[HSE06] HfNb3O6 (space group R-3), La substituting for Hf, 1 in 4: theoretical widest band gap in the vicinity of the Fermi level = 1.245 eV, theoretical ε(lowest unoccupied) − ε(highest occupied) = 0.774 eV, net magnetic moment of the simulation cell (spin only) = 1 Bohr magnetons, maximum local spin moment = 0.171 Bohr magnetons
[HSE06] MgHf₄InC₂ (space group P6̄m2): density of states N(E) averaged over approximately EF ± 0.4 eV = 0.343 states/eV per atom
[LDA] Fe₁₂Co₃Ni (space group Pm3̄m): density of states N(E) averaged over approximately EF ± 0.4 eV = 1.031 states/eV per atom, spin polarization ratio near the Fermi energy = -14.06 %, Voigt–Reuss–Hill shear modulus = 106.7 GPa, polycrystalline Young's modulus (Hill) = 277.0 GPa, ω_max(Γ) of the simulation cell = 334.1 cm⁻¹, maximum local spin moment = 2.466 Bohr magnetons
[LDA] MgCd₄S₃Te₂ (space group I4̄m2), (100) face, 8.6 Å film: conduction band minimum below the vacuum level = 4.5 eV
[PBEsol] Hg₄Zn₅CdS₆Te₄ (space group Cm): cell volume per atom = 26 Å^3/atom
[PBEsol] CaRu₂O₆ (space group P3̄1m): lattice parameter a = 5.202 Å, c = 4.761 Å, mass density = 5.034 g/cm^3, mean nearest-neighbour distance = 1.977 Å, average nearest-neighbor distance around O (CN = 2) = 1.925 Å
[TM] TiVO4 (space group Pmc21), neutral V vacancy, 24-atom cell, from the pure elements (remark: doubtful: it includes the strain energy of another functional's geometry): ΔEf = 6.2 eV
[PBEsol] Zr₃GeO₈ (space group I4̄2m), neutral O self-interstitial, 24-atom cell, from the pure elements: ΔEf = 2.1 eV